First-principles data

| compound | space group | case | theory | remark | result |
|---|---|---|---|---|---|
| monoclinic BYF (BaY₂F₈) | C2/m, monoclinic | - | hybrid DFT (HSE06) | - | theoretical Eg (direct) 9.58 eV; bandgap calculated with spin–orbit coupling (SOC) 9.50 eV |
| cubic AlLa₃O | Pm3̄m, cubic | - | r2SCAN+rVV10 | - | K0 73 GPa |
| Y3InN | Pm-3m | (110) surface | DFT (r2SCAN) | - | γ_surf 1.46 J m-2 |
| triclinic BaHf₃O₂₄V₈ | P1̄, triclinic | element: V | PBEsol+U+V | - | mean U_LR 6.48 eV; linear-response inter-site V averaged over the ligands 1.39 eV; PBEsol+U+V d-orbital weight at the VBM 38 % |
| trigonal AgMn₂Si₂Te₆ | P3̄1c, trigonal | - | DFT (r2SCAN) | - | ΔHf -0.24 eV atom⁻¹ |
| hexagonal B₂PaTc₃ (101̄0) | P6/mmm, hexagonal | - | DFT (r2SCAN) | - | γ_surf 2.20 J m-2 |
| orthorhombic AlMnNaO₄ | Pmmn, orthorhombic | - | hybrid DFT (HSE06) | - | theoretical band gap 4.35 eV |
| hexagonal Sn₃Y₅ (101̄0) | P6₃/mcm, hexagonal | - | DFT (r2SCAN) | on the Y side of (10−10), next to Y | CH₄ dissociation barrier starting from the gas-phase molecule at the r2SCAN level 0.34 eV; CH₄ dissociation barrier relative to the adsorbed molecule at the r2SCAN level 0.57 eV; transition-state energy ETS for dissociative adsorption of CH₄ (r²SCAN) 0.34 eV; r2SCAN dissociative adsorption energy of CH₄ (adjacent fragments) -1.48 eV |
| monoclinic BeMgTe₃Zn (133̄) | Cc, monoclinic | - | r2SCAN+rVV10 | - | γ_surf 0.46 J m-2 |
| Ca3Hg3Sb4 | I-43d | - | DFT (r2SCAN) | - | ΔHf -0.61 eV atom⁻¹ |
| cubic Laves phase Co₂Y (111) | - | - | DFT (r2SCAN) | - | γ_surf 1.37 J m-2 |
| hexagonal Os₃P₂SiZr₃ | P6̄2m, hexagonal | point defect Hᵢ | DFT (PBEsol) | - | binding energy of a single interstitial H atom -0.44 eV; V(host + one H atom) − V(host) 2.0 Å³; difference in total cell magnetic moment (with minus without one interstitial H atom) 0.00 Bohr magnetons |